DFT results

formula; symmetry; functional; volume [Å³/atom]
Cs2Te2; Pbam; r2SCAN+rVV10; 43.8